Computed values

| Formula | Symmetry | Theory | Remark | B_0 [GPa] |
|---|---|---|---|---|
| TiPdPb | F-43m | PET-OMat-S+D3(BJ) (machine-learned potential) | - | 127 |
| Ru4CuAl3 | P4/mmm | MACE-MPA-0 (machine-learned potential) | - | 199 |
| Co2TiSi2 | #139 | PET-OMat-S (machine-learned potential) | - | 174 |
| PtZn7Cd | #42 | MACE-MPA-0 (machine-learned potential) | - | 83 |
| MnIr4Ge6 | #121 | GGA-PBEsol | not the ground state | 169 |
| Ni8FeCo | #65 | MACE-MPA-0 (machine-learned potential) | - | 205 |
| FeCo4Zn2Sn | #123 | MACE-MPA-0 (machine-learned potential) | - | 173 |
| FeCr2SnO6 | #146 | SevenNet-0 (machine-learned potential) | - | 173 |